Compound; Case; Method; Remark; Result
non-crystalline ZrO2; one Kr atom, at one supercell's bottleneck, ringed by 5 Zr and 5 O atoms and centred 1.12 Å from the nearest atom of the empty host, with a closest Kr–O contact of 2.48 Å; PBE0-D3(BJ) on r2SCAN+rVV10 geometries; "not checked against measurements; a learned potential made the glass; bonds of the glass change; one of the path's saddles is unconfirmed, so the barrier may be too low; a lower path may be missing"; "bottleneck energy of the easiest permeation path through the glass, relative to the permeant in vacuum 5.55 eV; migration barrier from the lowest-energy site to the highest saddle point on the most favorable path through the glass 3.96 eV"
amorphous SiOCN with 11% H (modelled as Si40O40N18C10H14); one CO molecule, at one cell's bottleneck, in a ring of 9 Si, 2 C, 4 N and 3 O atoms, centred 1.94 Å from the nearest atom of the undisturbed glass, closest contact C to H 2.32 Å; r2SCAN+rVV10; "not checked against measurements; the glass is a bond-switching model; for the intact gas, which may also react with the glass"; "bottleneck energy of the easiest permeation path through the glass, relative to the permeant in vacuum 0.97 eV; migration barrier from the lowest-energy site to the highest saddle point on the most favorable path through the glass 1.35 eV; ZPVE contribution to the permeation energy barrier 0.05 eV"